Calculated properties

[LDA] TlIn (P4/mmm): N(E) within ~0.4 eV of EF = 0.466 states/eV per atom, relative energy vs. R-3m ordering = 1.789 meV/atom
[GGA-PBEsol] RhCo3 (P-6m2), +3.6% uniaxial strain along [0001], other dimensions held: N(E) within ~0.4 eV of EF = 1.178 states/eV per atom, largest atomic spin magnetic moment = 1.659 Bohr magnetons, total energy per atom referenced to zero strain = 18.26 meV/atom, applied uniaxial stress (σ > 0 for tension) = 14.05 GPa
[GGA-PBE] Ir5Sn7 (I4mm), +3% uniaxial strain along [001], other dimensions held (remark: doubtful): N(E) within ~0.4 eV of EF = 0.383 states/eV per atom
[r²SCAN] Ta6C5 (C2/m), on the lattice of W6C5: N(E) within ~0.4 eV of EF = 0.276 states/eV per atom